First-principles data

## INaO$_3$ (Pnma), (100) face, 12.8 Å slab
HSEsol results
calculated smallest direct gap: 4.964 eV

## HfSSe$_3$Zr (Cm), two-dimensional crystal, 2L
mBEEF results
calculated smallest direct gap: 0.993 eV

## Ge2Si (I41/amd), (101) surface, 7.7 Å film, hydrogen-capped
DFT-PBEsol results
calculated smallest direct gap: 1.275 eV

## CdHg$_2$S$_3$ (Cc), (010) face, 12.4 Å slab
DFT (r2SCAN) results
calculated smallest direct gap: 1.011 eV

## Cd$_3$SeTe$_4$Zn$_2$ (R3m), (11-20) face, 4.4 Å slab
hybrid DFT (HSE06) results
calculated smallest direct gap: 2.856 eV

## A-type Y2O3 (P-3m1), (10-11) surface, 22.1 Å film
r2SCAN+D3(BJ) results
calculated smallest direct gap: 0.846 eV
experiment: bulk Y2O3 (Ia-3): band gap 5.8 eV

## Cs$_2$F$_7$Pa (C2/c), (001) face, 7.0 Å slab
DFT (r2SCAN) results
calculated smallest direct gap: 4.851 eV

## Ba2AlSiP (P21/m), (010) surface, 17.3 Å film
hybrid DFT (HSE06) results
calculated smallest direct gap: 0.765 eV